DFT results

V4Nb2MoWSe16 [Amm2] / PBEsol+DMFT / largest lasting magnetic moment of any d shell in the paramagnetic regime 0.737 μ_B / instantaneous d-shell moment (maximum over sites) 1.929 μ_B / quasiparticle mass renormalisation 1.583
monoclinic CoY3Te [#11], +4.5% shear strain between [010] and [100] / PBEsol+DMFT / largest lasting magnetic moment of any d shell in the paramagnetic regime 0.160 μ_B / instantaneous d-shell moment (maximum over sites) 1.450 μ_B / quasiparticle mass renormalisation 1.103
Ti2TaAl3 [Cmmm], -2.4% uniaxial strain along [100] / PBEsol+DMFT / largest lasting magnetic moment of any d shell in the paramagnetic regime 0.218 μ_B / instantaneous d-shell moment (maximum over sites) 1.632 μ_B / quasiparticle mass renormalisation 1.165
cubic InCuMn2 [#216] / PBEsol+DMFT / largest lasting magnetic moment of any d shell in the paramagnetic regime 3.390 μ_B / instantaneous d-shell moment (maximum over sites) 3.568 μ_B